Calculated properties

| compound | symmetry | case | functional | remark | result |
|---|---|---|---|---|---|
| O vacancy with 2 La in place of 2 Hf beside it near the interface of monoclinic HfO2(001) on amorphous SiO2 | - | within monoclinic HfO2, 0.7 Å away from interface no. 1 | r2SCAN | one site in one model; not checked against measurements | passivation reaction energy (negative if exothermic) exchanging atoms with double hcp La and hcp Hf (Fermi level at mid-gap of monoclinic HfO2) -0.50 eV |
| β-ZrF4 (100) facet | - | reaction ZrBr4* → Zr vacancy + ZrBr4(g) at a top Zr atom (originally bonded to 6 F), 1.54 nm^2 surface supercell | HSE06-D3(BJ)//r²SCAN+rVV10 | not checked against measurements; a state may be metastable | desorption energy of the etch product 1.82 eV |
| bare Ru(0001) surface | - | HfCl4 adsorbed on a full inhibitor layer of trimethoxy(propyl)silane (bound by Si(nPr)(OMe)3 → SiC6H15O3* + ½ H2; 1.9 per nm²), less one molecule per cell,, simulation cell cross-section 1.57 nm² | r²SCAN+rVV10 | - | shortest distance from the molecule's Cl to the surface's Ru 2.48 Å; shortest distance from the molecule's Hf to the surface's Ru 2.54 Å; height of the precursor's Hf above the undisturbed layer's top heavy atom -3.0 Å; net Bader charge of the adsorbed molecule -0.54 e |
| AlCl3 on freestanding 1L-WS2 | - | not dissociated, surface concentration 0.72E14 cm-2 | rev-vdW-DF2//r²SCAN+rVV10 | not checked against measurements | adsorption energy (against half a free Al2Cl6 molecule) -0.05 eV |
| a-InGaZnO4 (low density, 5.53 g/cc) | - | In atom (with a share of the trapped electrons; neighbours O at 2.11, 2.14, 2.21, 2.24 and 2.34 Å; nearest metal In at 3.03 Å; 4.46 Å from the defect) at interstitial H (charge -1; as a hydroxyl; nearest metals Ga at 2.4 Å, In at 2.8 Å, In at 2.8 Å, Ga at 2.9 Å and Zn at 2.9 Å) | r2SCAN | a learned potential made the glass; it may ionize in a larger cell; metals trap two of the electrons, and in HSE06 such forms are almost never as stable as charge +1; includes a lasting rearrangement of the glass | gain of s electrons in the atom's sphere (relative to the same atom without the defect) 0.05 |
| reaction Al(CH3)2(Cp)* → Al(CH3)2* + (Cp)* on Al/Rh-terminated RhAl(110) | - | - | optB88-vdW//rev-vdW-DF2 | this method puts whole depositions too far uphill | reaction energy (each species adsorbed separately) 0.06 eV |
| gas-phase DI channel e⁻ + SiH2F → 2e⁻ + SiH2⁺ + F | - | - | B2GP-PLYP-D3(BJ)//ωB97X-D3(BJ) | not checked against measurements | thermochemical threshold energy at 0 K 14.34 eV |
| gas-phase reaction Ir(EtCp)(chd) → Ir(CH3)(chd) + cyclo[C(CH2)CHCHCHCH] | - | chd: 1,3-cyclohexadiene | transition-state theory on r²SCAN-D4//PBE0-D3(BJ) with Lindemann falloff | the same calculation in ωB97M-V missed its lab check on main-group rates; the saddle lies below the separated products | log10 of the rate constant in s⁻¹ (300 °C, in 100 Pa of N2) -14.7 |
| wurtzite CdSe | - | germanium substitutional on selenium | r²SCAN+rVV10 | the spin is unsure | unpaired electrons (charge +4) 0.0; unpaired electrons (charge +2) 0.0; unpaired electrons (charge 0) 2; unpaired electrons (charge -1) 1; local moment on the Ge atom (charge 0, in its PAW sphere) 0.50 μB |
| W substituting for one Mo atom in the first layer of the Mo(100) surface | - | - | r²SCAN+rVV10 on rescaled rev-vdW-DF2 geometries | the same calculation in rev-vdW-DF2 missed its lab check on pure metals; a whole plane shifted sideways, so it may depend on the slab's size | substitution energy (W taken from solid W, Mo returned to solid Mo) 0.44 eV; segregation energy (from the like site 4.6 Å deep, negative if this site is favored) 0.41 eV |
| isolated Au atom on free-standing monolayer 1H-MoS2 containing a tilt grain boundary of misorientation angle 21.8° made of 5- and 7-membered rings with S-S homoelemental bonds | - | TS for passing through the sheet | r²SCAN+rVV10 | the spin state depends on the k-mesh | Hirshfeld moment of Au 0.04 μB; net spin moment 3 μB |
| dissociative ionization of gaseous Zr(SH) by electron impact yielding Zr⁺ + SH + 2 e⁻ | - | - | CCSD(T)//ωB97X-D3(BJ) | not checked against measurements; a ground state's spin is unsure; an atom's spin-orbit lowering may be too small; the neutral has a lower form | thermochemical threshold energy at 0 K 9.94 eV |
| Ir | Fm-3m | randomly placed interstitial O atoms, 5.8 per 100 lattice sites | PBEsol | - | density of states at the Fermi level 0.93 states/(eV atom) |
| 2H-MoS2 (P63/mmc) with V on 12.5% of the Mo sites (2.3×10²¹ cm⁻³) | - | bulk layered crystal, periodic array of neutral dopants, at the undoped r2SCAN+rVV10 lattice, no spin-orbit coupling | r²SCAN on r²SCAN+rVV10 geometries | not checked against measurements | Fermi level below the valence band edge (undoped host with as many holes in jellium) 0.700 eV |
| monoclinic HfO2 | P21/c | Si on Hf's site next to interstitial N, charge +1, atom: Si with 3 O at 1.62 to 1.65 Å and 1 N at 1.80 Å, part of the defect | PBEsol ΔSCF on r²SCAN geometries | such values missed their lab check; the frozen core may make Si's shifts 10 to 20% too large | core-level Si 2p binding-energy shift (relative to Si on Hf's site at charge 0) 0.08 eV |
| free pair of neutral bromine and rhodium atoms | - | lowest state found, positive when the dipole vector (− to +) points toward Rh | scalar-relativistic r²SCAN | - | dipole moment (1.5 Å apart) 0.90 D; dipole moment (1.6 Å apart) 1.08 D; dipole moment (1.8 Å apart) 1.60 D; dipole moment (2 Å apart) 2.37 D; dipole moment (2.2 Å apart) 3.59 D |
| cyclo[CH2CH2CH2CHCH]* on Al-terminated Al3Ta(110) | - | - | detailed balance with unit sticking on rev-vdW-DF2 | this method missed its lab check on binding energies | log10 of the desorption rate constant in s⁻¹ (200 °C) 11.4; log10 of the desorption rate constant in s⁻¹ (300 °C) 12.5; log10 of the desorption rate constant in s⁻¹ (400 °C) 13.2 |
| ZrCl4 adsorbed on a bare RuAl(110) slab | - | not dissociated, surface concentration 1.00E14 cm-2 | vdW-DF2 | the same calculation in r2SCAN+rVV10 missed its lab check | adsorption energy (negative if bound) -1.47 eV |
| freestanding Hf0.5Zr0.5O2 membrane with (001) faces and 6 cation layers, derived from the tetragonal P42/nmc polymorph | - | indexed with a = 3.6 Å, b = 3.6 Å, c = 5.2 Å, alternating Hf/Zr planes, -3% in-plane biaxial strain, unpassivated | one-shot HSE06 on r²SCAN+rVV10 orbitals and geometries | not checked against measurements; the k-mesh can miss a band edge | electron affinity (from the bulk band edge, mean of both faces) 2.73 eV |
| amorphous Al2O3 with 7.2 OH per 100 Å² of surface | - | reaction O-H* + SiMe2(nBu)(NMe2) → O-SiMe2(nBu)* + HNMe2 (SiMe2(nBu)(NMe2) = butyl(dimethylamino)dimethylsilane), simulation cell cross-section 2.22 nm² | r²SCAN+rVV10 | one patch of a glass that a learned potential made; the slab has a lower form | Bader charge of the reacting O atom at the transition state -1.70 e; Bader charge of the reacting H atom at the transition state 0.47 e; Bader charge of the reacting Si atom at the transition state 2.98 e; Bader charge of the reacting N atom at the transition state -1.20 e |
| the aqueous reaction CH3C(O)OOH + GeH(GeH3)(SiH3)2 → CH3COOH + GeH(GeH3)(SiH3)(OSiH3) | - | undissociated molecules at 1 mol/L in pure water, no explicit solvent | ωB97M-V/C-PCM//B3LYP-D4 | checked against only a few measurements | Gibbs energy of reaction at 25 °C -411.4 kJ/mol |
| gaseous NCl | - | name: nitrogen monochloride | binary-encounter-Bethe (BEB) theory on Hartree-Fock orbitals with an ωB97M-V threshold | not checked against measurements | total electron-impact ionization cross section at 12 eV 0.0845 Å²; total electron-impact ionization cross section at 15 eV 0.443 Å²; total electron-impact ionization cross section at 20 eV 1.39 Å²; total electron-impact ionization cross section at 30 eV 2.87 Å²; total electron-impact ionization cross section at 50 eV 4.18 Å²; total electron-impact ionization cross section at 70 eV 4.52 Å² |
| 4H-SiC | P63mc | interstitial Co, 4H polytype, charge +1, spin 1, about C3v symmetry, nucleus: Co with 6 C at 2.12 to 2.29 Å and 6 Si at 2.12 to 2.53 Å, part of the defect and with the most spin | DD-PBE0 on HSE06 geometries | - | net spin on the atom (in its Voronoi cell) 1.617 electrons |
| amorphous In-Zn-O with In:Zn = 2:1 | - | O atom (bonded to 3 In and 1 Zn; 3.86 Å from the defect) at an O vacancy holding one H (charge -1; as H on metal; the missing O was bonded to 3 In and 1 Zn; nearest metals Zn at 1.8 Å, In at 1.8 Å, In at 2.2 Å, Zn at 2.9 Å and In at 3.2 Å) | HSE06 on r²SCAN geometries | such values missed their lab check; a learned potential made the glass; it may ionize in a larger cell; metals trap two of the electrons, and in HSE06 such forms are almost never as stable as charge +1 | quadrupole coupling C_Q of ¹⁷O -1.14 MHz |